formula, symmetry, theory, result
CoPtSn4, "P4/mmm, no. 123", r²SCAN, reflectivity at 450 nm 54 %; reflectivity at 550 nm 57 %; reflectivity at 633 nm 56 %; reflectivity at 650 nm 55 %
Mg2Nb2MoO8, "C2/c, no. 15", r²SCAN+U, magnetic moment 0.08 μB/atom